Relaxed structures from a DFT study of interstitial O near the interface of amorphous Al2O3 on amorphous In3GaZn2O8

They can include metastable forms and reference structures, such as a clean host or a free molecule. Learned potentials proposed many of the starting structures, and made any amorphous part.

A periodic cell (Al52Ga10In30O159Zn20, charge +2), relaxed in r2SCAN:
271
Lattice="11 0 0 0 11 0 0 0 26.1985" pbc="T T T"
O 0.357 10.102 0.198
In 8.293 3.468 0.306
O 7.519 9.421 0.268
In 2.544 3.749 0.614
O 5.575 7.087 0.631
Zn 6.858 0.169 0.822
Zn 3.544 0.366 0.766
O 9.258 5.139 1.006
Ga 5.737 5.2 1.059
In 3.497 7.437 1.094
In 9.392 9.135 1.113
O 5.954 3.15 1.166
O 1.35 7.754 1.179
O 3.857 5.196 1.433
In 0.106 6.055 1.423
Zn 0.054 2.456 1.575
O 9.183 2.258 1.726
O 3.284 9.692 1.724
O 3.303 2.055 1.917
Zn 1.344 9.726 1.943
O 1.038 3.988 2.278
O 9.43 7.485 2.428
O 5.855 0.088 2.486
O 0.865 0.823 2.557
O 8.857 10.549 2.591
Zn 8.461 5.706 2.683
In 5.324 2.113 2.829
O 6.53 5.598 2.786
O 3.979 7.284 3.162
Zn 4.145 5.2 3.413
Ga 10.347 0.128 3.503
Ga 2.346 1.553 3.455
Zn 8.88 2.749 3.537
In 4.324 9.495 3.535
O 0.589 6.535 3.62
O 0.244 9.461 3.621
O 7.172 1.987 3.95
O 9.447 4.521 4.027
Ga 10.198 7.742 4.124
In 7.292 10.707 4.172
O 3.6 0.425 4.27
O 4.726 3.543 4.257
In 0.665 4.463 4.313
Zn 2.345 7.151 4.268
O 6.154 8.946 4.295
O 10.044 1.517 4.628
In 6.437 6.897 4.565
O 2.673 5.316 4.818
O 1.8 2.595 4.878
O 8.551 7.143 5.046
O 2.981 8.758 5.2
Zn 1.202 9.499 5.346
O 8.86 10.172 5.602
In 6.372 2.889 5.658
O 6.871 5.01 5.734
O 10.872 8.119 5.893
Zn 4.363 0.526 6.039
O 6.418 0.544 6.026
In 3.226 3.871 6.109
In 8.991 5.036 6.066
O 0.137 4.863 6.317
O 5.159 6.917 6.275
In 9.16 1.043 6.492
Zn 1.216 1.615 6.481
O 4.571 2.387 6.658
O 8.195 2.983 6.795
O 1.204 10.698 6.816
In 8.909 8.429 6.869
Zn 0.441 6.599 7.05
In 3.928 8.313 7.1
Zn 5.87 5.498 7.335
O 10.669 1.988 7.481
O 4.334 10.353 7.613
O 2.147 2.88 7.692
O 9.408 6.452 7.663
O 1.839 7.815 7.827
O 7.18 8.775 7.995
In 6.472 10.809 8.038
O 4.21 4.738 8.111
Ga 0.959 9.509 8.179
O 8.406 0.612 8.444
In 4.012 2.585 8.723
O 10.213 9.169 8.735
In 7.818 2.814 8.898
O 6.867 4.864 8.922
O 5.973 1.766 8.967
In 0.4 3.054 9.053
O 4.382 8.094 9.237
Zn 8.688 5.647 9.252
O 9.517 3.918 9.742
Zn 2.37 7.567 9.761
O 1.837 9.718 9.805
In 6.602 8.223 9.929
In 3.979 10.178 9.862
O 3.255 1.144 10.039
In 4.904 5.215 10.082
O 6.104 10.26 10.194
In 9.254 0.175 10.284
Ga 10.208 8.1 10.287
O 10.871 1.431 10.396
O 1.854 3.691 10.367
O 8.555 7.244 10.405
O 0.599 6.944 10.504
Zn 1.485 0.465 10.663
O 4.64 3.285 10.771
O 7.996 1.808 10.928
Zn 6.004 1.718 10.978
O 3.259 6.334 11.02
O 6.06 6.553 11.159
O 9.905 9.555 11.495
Ga 3.014 2.722 11.603
In 1.479 5.319 11.646
In 9.352 3.107 11.894
O 3.738 9.574 11.981
Zn 7.916 6.391 12.118
In 4.511 7.518 12.283
O 2.079 1.273 12.359
O 10.861 4.411 12.584
O 7.925 4.543 12.574
O 5.256 1.282 12.698
O 6.232 8.654 12.674
O 2.808 4.116 12.837
Zn 5.46 10.4 12.85
O 9.977 1.482 13.253
Ga 9.916 8.951 13.265
O 8.669 7.59 13.451
Ga 0.786 1.362 13.629
O 0.594 8.186 13.553
In 2.414 9.457 13.583
O 3.402 7.568 13.974
Ga 5.817 2.128 14.22
O 5.598 3.975 14.218
Al 0.062 4.268 14.322
Al 7.48 4.256 14.264
Zn 3.729 4.532 14.402
O 7.632 2.465 14.476
In 7.153 8.545 14.575
O 1.163 10.812 14.554
O 6.349 10.488 14.651
O 0.873 2.784 14.767
O 9.389 9.922 14.779
O 1.227 5.481 14.863
O 9.447 4.545 14.995
Al 0.672 7.12 14.954
In 9.051 1.094 15.183
O 7.233 5.701 15.37
O 3.274 9.626 15.559
O 10.129 7.281 15.817
Al 3.751 7.815 15.8
O 5.187 1.588 15.914
O 3.865 5.885 15.931
O 5.62 7.693 15.897
Al 8.929 5.947 15.972
O 1.865 7.771 16.108
O 2.954 3.499 16.227
Al 6.065 0.069 16.277
Al 9.722 8.997 16.315
Al 1.834 10.469 16.255
Al 5.658 5.857 16.382
Al 1.119 2.547 16.541
Al 2.196 5.104 16.623
O 8.041 8.505 16.623
O 10.283 2.006 16.698
O 7.757 0.396 16.774
O 2.017 1.095 16.857
Al 4.458 2.871 16.949
O 0.233 9.74 16.963
O 0.534 4.186 17.138
O 1.523 6.775 17.109
O 5.654 4.193 17.195
O 5.461 9.841 17.398
Al 9.713 3.525 17.467
O 8.846 5.126 17.539
Al 6.509 8.281 17.494
O 3.837 7.775 17.813
O 7.962 2.861 17.864
O 6.568 6.412 17.946
Al 7.197 4.451 18.096
O 2.545 10.21 18.179
Al 7.863 1.191 18.35
O 4.152 2.001 18.432
O 2.539 5.14 18.44
Al 4.062 9.394 18.381
Al 2.499 1.085 18.7
Al 0.784 9.594 18.695
O 1.35 2.482 18.814
Al 2.605 6.894 18.786
Al 1.082 4.293 19.094
O 6.425 0.572 19.195
O 10.119 3.447 19.265
O 1.316 8.023 19.319
O 6.789 8.54 19.254
O 10.092 9.052 19.277
O 9.273 0.836 19.379
O 0.022 5.708 19.522
O 0.741 0.153 19.605
Al 10.826 1.798 19.584
Al 7.168 6.801 19.682
Al 5.02 1.528 19.938
O 7.439 4.743 19.861
Al 10.622 7.418 19.928
Al 9.378 5.007 20.016
O 8.886 6.783 20.044
O 4.488 9.363 20.155
Al 6.341 9.978 20.321
Al 9.43 10.309 20.287
O 3.32 0.85 20.379
O 3.407 6.746 20.418
O 5.851 2.835 20.926
O 1.809 4.227 20.867
O 5.89 6.394 20.868
O 7.93 10.176 21.115
Al 4.753 7.749 21.241
O 0.377 1.866 21.317
Al 6.064 4.643 21.291
O 5.513 0.361 21.421
Al 0.899 0.155 21.499
Al 2.916 5.46 21.506
Al 3.758 10.485 21.501
O 2.054 9.818 21.596
O 9.718 4.647 21.735
O 0.065 7.405 21.665
O 10.372 10.341 21.764
O 6.1 8.76 21.964
Al 1.358 3.049 22.096
O 4.31 4.561 22.167
Al 6.385 1.709 22.254
Al 1.675 8.146 22.391
Al 0.088 5.706 22.561
O 3.584 8.186 22.572
O 8.083 2.114 22.696
O 1.859 6.285 22.665
Al 7.517 9.46 22.673
O 7.116 4.755 22.807
Al 8.669 3.842 22.913
O 2.759 2.362 22.978
O 0.673 4.043 23.316
O 3.924 10.853 23.336
O 0.964 0.392 23.47
Al 4.096 3.402 23.506
O 8.956 8.813 23.49
Al 10.417 9.938 23.464
O 5.54 2.365 23.681
O 6.997 10.931 23.659
Al 2.608 0.844 23.899
O 0.722 8.76 23.875
O 10.117 5.928 24.009
O 4.978 6.338 24.109
Al 8.304 1.165 24.233
Al 6.535 5.675 24.235
Al 4.109 7.808 24.199
Al 5.345 10.697 24.386
Al 9.273 7.338 24.497
O 9.758 0.242 24.581
O 9.255 3.489 24.555
O 7.557 7.02 24.844
O 5.347 8.992 24.825
Al 10.952 4.063 24.912
O 3.978 3.379 25.289
O 2.788 7.991 25.34
Al 0.449 0.677 25.351
O 2.279 0.75 25.585
Al 5.645 2.561 25.6
O 6.564 4.518 25.576
Al 1.002 8.413 25.646
O 7.412 1.716 25.662
O 5.14 0.711 25.837
O 0.309 2.421 25.813
Al 6.538 8.127 25.827
O 10.232 7.812 25.891
O 1.032 5.002 25.983

A periodic cell (Al52Ga10In30O159Zn20, charge +2, net moment 2 μB), relaxed in r2SCAN:
271
Lattice="11 0 0 0 11 0 0 0 26.1985" pbc="T T T"
O 0.369 10.11 0.22
In 8.302 3.5 0.331
O 7.545 9.442 0.266
In 2.543 3.763 0.6
O 5.579 7.106 0.616
Zn 6.918 0.199 0.837
Zn 3.575 0.373 0.786
O 9.263 5.18 0.997
Ga 5.741 5.22 1.058
In 3.516 7.456 1.122
In 9.418 9.16 1.095
O 5.976 3.18 1.169
O 1.373 7.767 1.207
O 3.858 5.216 1.43
In 0.111 6.078 1.422
Zn 0.057 2.511 1.582
O 9.197 2.264 1.719
O 3.287 9.703 1.744
O 3.299 2.08 1.913
Zn 1.351 9.742 1.968
O 1.056 4.028 2.294
O 9.428 7.527 2.422
O 5.844 0.118 2.466
O 0.867 0.855 2.549
O 8.84 10.578 2.555
Zn 8.458 5.758 2.667
In 5.318 2.136 2.808
O 6.534 5.625 2.772
O 3.979 7.289 3.201
Zn 4.082 5.197 3.409
Ga 10.328 0.171 3.456
Ga 2.333 1.603 3.453
Zn 8.868 2.796 3.511
O 0.567 6.574 3.644
O 0.224 9.504 3.63
In 4.28 9.52 3.569
O 7.168 2.018 3.937
O 9.446 4.561 4.019
Ga 10.176 7.791 4.116
In 7.26 10.721 4.117
O 4.681 3.548 4.232
O 3.569 0.455 4.268
In 0.639 4.5 4.321
Zn 2.319 7.182 4.286
O 6.117 8.979 4.295
In 6.367 6.921 4.53
O 10.053 1.55 4.607
O 2.641 5.342 4.841
O 1.771 2.627 4.89
O 8.506 7.169 5.015
O 2.907 8.806 5.215
Zn 1.136 9.56 5.387
O 8.827 10.174 5.525
In 6.319 2.943 5.609
O 6.824 5.035 5.693
O 10.822 8.155 5.904
Zn 4.344 0.563 6.022
O 6.413 0.598 6
In 8.944 5.104 6.027
In 3.166 3.907 6.151
O 5.125 6.966 6.261
In 9.043 1.067 6.373
O 0.106 4.884 6.351
Zn 1.131 1.653 6.461
O 4.528 2.417 6.639
O 8.189 3.049 6.729
In 8.846 8.459 6.819
O 1.015 10.766 6.869
Zn 0.385 6.642 7.067
In 3.888 8.335 7.094
Zn 5.839 5.538 7.31
O 10.529 2.193 7.39
O 9.354 6.504 7.636
O 4.297 10.373 7.583
O 2.083 2.852 7.727
O 1.776 7.869 7.852
O 7.159 8.829 7.972
In 6.413 10.837 8.001
O 4.153 4.736 8.071
Ga 0.899 9.554 8.241
O 8.352 0.67 8.308
In 3.993 2.589 8.707
In 7.765 2.869 8.813
O 10.155 9.264 8.84
O 5.952 1.795 8.934
O 6.841 4.889 8.897
In 0.402 3.194 9.044
Zn 8.633 5.732 9.232
O 4.386 8.101 9.215
O 9.478 3.977 9.692
Zn 2.295 7.611 9.787
In 6.592 8.252 9.895
O 1.818 9.73 9.851
In 3.963 10.142 9.88
In 9.302 0.158 10.046
O 3.313 1.111 9.981
In 4.813 5.264 10.012
O 10.941 1.395 10.104
O 6.082 10.289 10.188
O 1.816 3.878 10.397
O 8.52 7.312 10.412
Ga 10.153 8.22 10.459
Zn 1.555 0.566 10.625
O 0.511 7.012 10.55
O 7.991 1.758 10.801
O 4.595 3.333 10.762
Zn 5.957 1.615 10.908
O 3.226 6.402 11.023
O 6.036 6.538 11.086
O 9.773 9.753 11.514
Ga 2.982 2.919 11.619
In 9.176 3.119 11.726
In 1.438 5.453 11.742
O 3.772 9.532 12.036
Zn 7.815 6.453 12.093
O 2.134 1.417 12.301
In 4.573 7.512 12.274
O 10.96 3.405 12.572
O 7.969 4.59 12.582
O 5.381 1.214 12.679
O 6.364 8.555 12.681
Zn 5.556 10.322 12.834
O 2.779 4.233 12.932
O 10.077 0.977 13.345
O 0.427 8.604 13.335
Ga 10.346 10.127 13.299
Ga 0.836 1.653 13.543
O 0.321 5.837 13.46
O 8.791 7.402 13.465
In 2.418 9.308 13.624
Al 10.474 7.26 13.96
O 3.506 7.456 13.99
Al 10.947 4.245 14.123
Ga 5.924 2.041 14.196
O 5.697 3.89 14.215
Al 7.56 4.223 14.274
Zn 3.912 4.582 14.346
O 7.756 2.409 14.404
O 1.231 10.916 14.453
In 7.335 8.535 14.555
O 6.395 10.413 14.68
O 0.915 2.95 14.852
O 9.356 9.894 14.881
O 9.437 4.497 14.987
In 9.068 1.065 15.329
O 7.268 5.63 15.414
O 3.104 9.417 15.645
O 10.08 7.236 15.721
O 1.38 6.042 15.847
O 1.792 7.296 15.788
Al 3.767 7.69 15.823
O 5.287 1.526 15.905
O 5.654 7.637 15.937
O 3.975 5.773 15.992
Al 8.953 5.88 16.021
Al 1.78 10.475 16.19
O 3.054 3.374 16.328
Al 9.779 8.906 16.343
Al 6.123 10.993 16.299
Al 5.757 5.816 16.437
Al 1.171 2.542 16.59
O 10.343 1.992 16.736
O 8.083 8.474 16.664
Al 2.483 4.95 16.789
O 7.776 0.357 16.852
O 2.006 1.045 16.883
O 0.295 9.667 16.933
Al 4.58 2.757 16.989
O 5.716 4.128 17.249
O 0.621 4.158 17.225
O 5.468 9.784 17.4
Al 9.779 3.492 17.538
Al 6.55 8.245 17.501
O 8.895 5.075 17.575
O 3.77 7.727 17.817
O 8.02 2.813 17.897
O 6.617 6.364 17.987
Al 7.251 4.393 18.155
O 2.585 10.191 18.25
Al 7.884 1.155 18.425
Al 4.083 9.356 18.395
O 4.203 1.906 18.463
O 2.53 5.275 18.486
Al 0.835 9.567 18.687
Al 2.522 1.03 18.752
O 1.422 2.477 18.868
Al 2.714 6.927 18.994
Al 1.084 4.301 19.142
O 1.3 7.922 19.138
O 6.446 0.522 19.232
O 10.164 3.413 19.318
O 6.814 8.51 19.261
O 10.147 9.037 19.288
O 9.316 0.814 19.41
O 0.013 5.683 19.521
O 0.775 0.138 19.604
Al 10.875 1.776 19.619
Al 7.2 6.785 19.718
O 7.486 4.693 19.906
Al 10.652 7.386 19.947
Al 5.037 1.462 20.002
Al 9.408 4.998 20.061
O 8.905 6.773 20.077
O 4.525 9.3 20.172
Al 9.475 10.283 20.309
O 3.337 0.801 20.443
Al 6.373 9.934 20.35
O 3.437 6.75 20.571
O 1.849 4.259 20.909
O 5.918 6.353 20.882
O 5.879 2.784 20.962
O 7.968 10.155 21.124
O 0.428 1.85 21.338
Al 6.098 4.599 21.326
Al 4.828 7.72 21.342
Al 0.943 0.136 21.513
O 5.543 0.301 21.453
O 2.049 9.764 21.576
Al 3.769 10.395 21.551
Al 2.942 5.454 21.655
O 0.149 7.385 21.657
O 9.765 4.648 21.764
O 10.402 10.349 21.786
O 6.18 8.727 21.992
Al 1.387 3.049 22.116
O 4.358 4.529 22.209
Al 6.437 1.645 22.292
Al 1.692 8.118 22.433
Al 0.149 5.73 22.591
O 3.636 8.283 22.602
O 8.126 2.128 22.694
Al 7.57 9.479 22.705
O 7.151 4.755 22.829
O 1.932 6.292 22.818
Al 8.706 3.853 22.93
O 2.779 2.353 23
O 0.702 4.042 23.334
O 3.948 10.858 23.364
O 0.998 0.37 23.48
Al 4.133 3.359 23.525
O 9 8.835 23.53
Al 10.465 9.96 23.49
O 5.573 2.329 23.703
O 7.037 10.978 23.654
Al 2.63 0.837 23.921
O 0.749 8.761 23.904
O 10.128 5.908 24.026
O 5.026 6.409 24.04
Al 6.558 5.702 24.234
Al 4.14 7.859 24.228
Al 8.375 1.24 24.259
Al 5.383 10.738 24.405
Al 9.308 7.339 24.514
O 9.8 0.272 24.606
O 9.282 3.441 24.57
O 5.389 9.033 24.839
Al 10.971 4.08 24.921
O 7.588 7.036 24.858
O 4.007 3.381 25.3
Al 0.481 0.694 25.386
O 2.825 8.026 25.373
O 2.303 0.736 25.604
Al 5.673 2.569 25.616
O 6.57 4.545 25.574
O 7.437 1.738 25.68
Al 1.035 8.421 25.669
O 0.375 2.448 25.825
Al 6.566 8.147 25.833
O 5.166 0.732 25.863
O 10.271 7.804 25.908
O 1.043 5.03 25.989

A periodic cell (Al52Ga10In30O159Zn20), relaxed in r2SCAN:
271
Lattice="11 0 0 0 11 0 0 0 26.1985" pbc="T T T"
O 0.374 10.119 0.218
In 8.301 3.508 0.321
O 7.543 9.443 0.269
In 2.542 3.768 0.607
O 5.577 7.106 0.6
Zn 3.564 0.391 0.797
Zn 6.918 0.199 0.865
O 9.269 5.194 0.98
Ga 5.742 5.222 1.058
In 3.514 7.464 1.115
In 9.411 9.157 1.127
O 5.965 3.176 1.166
O 1.368 7.77 1.198
O 3.859 5.222 1.42
In 0.123 6.069 1.448
Zn 0.045 2.519 1.589
O 9.18 2.287 1.72
O 3.29 9.711 1.741
O 3.291 2.095 1.915
Zn 1.353 9.757 1.971
O 1.039 4.049 2.294
O 9.44 7.524 2.444
O 5.845 0.141 2.479
O 0.862 0.868 2.545
O 8.843 10.587 2.572
Zn 8.468 5.755 2.665
In 5.318 2.152 2.832
O 6.544 5.637 2.756
O 3.986 7.298 3.176
Zn 4.117 5.226 3.41
Ga 10.33 0.183 3.482
Ga 2.324 1.615 3.465
Zn 8.859 2.822 3.522
O 0.232 9.516 3.628
In 4.312 9.53 3.565
O 0.583 6.586 3.653
O 7.167 2.036 3.954
O 9.449 4.588 4.022
O 4.704 3.58 4.229
Ga 10.187 7.794 4.151
O 6.176 8.976 4.202
In 7.277 10.757 4.177
O 3.563 0.461 4.257
In 0.65 4.506 4.345
Zn 2.341 7.194 4.291
O 10.048 1.59 4.586
In 6.42 6.941 4.551
O 2.665 5.361 4.831
O 1.778 2.647 4.891
O 8.535 7.218 5.055
O 2.982 8.794 5.205
Zn 1.2 9.547 5.36
In 6.337 2.95 5.646
O 8.852 10.246 5.59
O 6.841 5.068 5.676
O 10.853 8.192 5.917
Zn 4.302 0.573 6.038
O 6.34 0.563 5.983
In 8.956 5.121 6.055
In 3.196 3.948 6.159
O 0.107 4.921 6.348
O 5.223 7.064 6.306
In 9.165 1.154 6.443
Zn 1.228 1.636 6.517
O 4.538 2.434 6.627
O 8.178 3.073 6.751
O 1.294 10.719 6.841
In 8.877 8.523 6.892
Zn 0.402 6.668 7.084
In 3.922 8.367 7.14
Zn 5.905 5.593 7.326
O 10.667 1.926 7.561
O 4.301 10.405 7.62
O 2.144 2.943 7.709
O 9.377 6.546 7.651
O 1.83 7.878 7.849
In 6.413 10.875 8.015
O 4.22 4.798 8.058
O 7.217 8.886 8.12
Ga 0.963 9.578 8.217
O 8.331 0.697 8.325
In 4.013 2.641 8.708
O 10.206 9.311 8.807
O 5.968 1.854 8.915
In 7.798 2.916 8.854
O 6.896 4.938 8.915
In 0.408 3.155 9.006
Zn 8.688 5.776 9.265
O 4.397 8.178 9.297
O 9.527 4.021 9.707
Zn 2.352 7.619 9.781
O 1.798 9.79 9.866
In 3.931 10.22 9.898
In 9.346 0.224 10.024
O 3.24 1.187 9.98
In 4.876 5.28 10.02
In 6.658 8.39 10.1
O 6.031 10.429 10.221
O 10.873 1.545 10.41
O 1.814 3.863 10.361
O 0.565 7.057 10.487
O 8.584 7.355 10.458
Ga 10.217 8.278 10.457
Zn 1.5 0.591 10.688
O 4.625 3.349 10.741
O 8.023 1.817 10.817
Zn 6.019 1.634 10.913
O 3.251 6.383 11.009
O 6.088 6.536 11.132
O 9.834 9.818 11.499
Ga 2.996 2.89 11.574
In 9.385 3.047 11.748
In 1.414 5.432 11.701
Zn 7.886 6.321 12.051
O 3.698 9.545 12.069
In 4.569 7.543 12.227
O 2.179 1.402 12.35
O 6.327 8.703 12.524
O 8.085 4.504 12.59
O 5.363 1.302 12.691
O 0.114 3.438 12.696
Zn 5.443 10.413 12.844
O 2.798 4.228 12.853
O 0.044 5.868 13.201
O 0.345 8.582 13.309
Ga 10.389 10.207 13.322
O 10.049 1.059 13.359
Ga 0.834 1.754 13.521
O 8.638 7.416 13.46
In 2.341 9.177 13.61
Al 10.337 7.266 13.88
O 3.515 7.346 13.952
Ga 5.862 2.156 14.21
O 5.7 4 14.178
Zn 3.881 4.806 14.233
Al 7.612 4.217 14.272
Al 0.181 4.393 14.264
O 1.144 10.85 14.387
O 7.707 2.429 14.501
In 7.221 8.539 14.504
O 6.258 10.369 14.682
O 0.933 2.88 14.942
O 9.328 9.931 14.854
O 9.561 4.482 15.068
O 1.702 5.379 15.073
In 9.086 1.116 15.352
O 7.332 5.585 15.448
O 10.074 7.229 15.668
O 2.887 9.216 15.655
Al 3.635 7.514 15.809
O 5.233 1.557 15.899
O 1.758 6.642 15.939
O 5.636 7.606 15.9
O 4.058 5.689 16.007
Al 9.003 5.851 16.053
Al 1.664 10.425 16.111
Al 6.069 0.015 16.283
Al 9.731 8.899 16.28
Al 5.79 5.77 16.415
O 2.97 3.349 16.523
O 8.054 8.478 16.633
Al 1.232 2.526 16.675
Al 2.363 5.003 16.707
O 7.729 0.364 16.825
O 10.355 1.943 16.823
O 1.992 0.946 16.866
O 0.231 9.638 16.932
Al 4.533 2.773 17.027
O 0.56 4.184 17.243
O 5.73 4.09 17.28
O 5.426 9.779 17.38
Al 9.799 3.5 17.514
Al 6.521 8.233 17.454
O 8.902 5.086 17.635
O 3.732 7.686 17.793
O 8.037 2.804 17.891
O 6.611 6.356 17.977
Al 7.257 4.369 18.159
O 2.566 10.14 18.317
Al 7.871 1.145 18.401
Al 4.058 9.309 18.372
O 4.198 1.835 18.469
O 2.492 5.252 18.456
Al 2.515 0.972 18.731
Al 0.809 9.539 18.675
O 1.407 2.437 18.803
Al 2.671 6.89 18.961
Al 1.071 4.291 19.112
O 1.266 7.897 19.143
O 6.446 0.507 19.239
O 6.793 8.505 19.23
O 10.162 3.402 19.324
O 10.127 9.022 19.312
O 9.286 0.801 19.412
O 0.738 0.114 19.594
Al 10.855 1.756 19.574
O 0.011 5.667 19.578
Al 7.182 6.784 19.688
O 7.469 4.661 19.915
Al 5.019 1.431 20.006
Al 9.393 4.979 20.047
Al 10.629 7.373 19.955
O 8.882 6.756 20.072
O 4.518 9.279 20.165
Al 6.364 9.919 20.328
Al 9.462 10.279 20.31
O 3.305 0.783 20.466
O 3.42 6.736 20.542
O 1.86 4.218 20.884
O 5.905 6.341 20.86
O 5.856 2.763 20.963
O 7.953 10.131 21.121
O 0.427 1.841 21.306
Al 6.09 4.588 21.306
Al 4.81 7.706 21.313
Al 0.933 0.129 21.483
O 5.527 0.277 21.454
Al 3.748 10.365 21.547
Al 2.931 5.434 21.618
O 2.024 9.745 21.579
O 0.109 7.393 21.672
O 9.731 4.648 21.77
O 10.385 10.363 21.79
O 6.168 8.697 21.989
Al 1.376 3.035 22.1
O 4.348 4.524 22.2
Al 6.417 1.631 22.286
Al 1.669 8.105 22.424
Al 0.125 5.723 22.571
O 3.625 8.27 22.587
O 8.107 2.11 22.704
Al 7.555 9.455 22.697
O 7.127 4.741 22.825
O 1.915 6.275 22.777
Al 8.681 3.835 22.925
O 2.767 2.352 23.001
O 0.684 4.033 23.315
O 3.929 10.842 23.367
O 0.984 0.37 23.482
Al 4.125 3.356 23.519
O 8.993 8.835 23.527
Al 10.462 9.963 23.488
O 5.557 2.311 23.701
O 7.021 10.956 23.654
Al 2.616 0.834 23.916
O 0.74 8.757 23.905
O 10.152 5.922 24.037
O 5.014 6.399 24.04
Al 6.548 5.699 24.229
Al 4.133 7.855 24.216
Al 8.344 1.202 24.259
Al 5.366 10.732 24.407
Al 9.31 7.344 24.516
O 9.787 0.268 24.609
O 9.269 3.476 24.565
O 7.584 7.035 24.843
O 5.385 9.026 24.831
Al 10.962 4.104 24.911
O 4.004 3.383 25.294
Al 0.471 0.704 25.387
O 2.819 8.029 25.362
O 2.297 0.756 25.602
Al 5.662 2.56 25.621
O 6.568 4.546 25.571
O 7.429 1.733 25.678
Al 1.024 8.428 25.672
O 0.349 2.456 25.823
Al 6.567 8.149 25.828
O 5.156 0.726 25.863
O 10.255 7.827 25.912
O 1.05 5.033 25.984
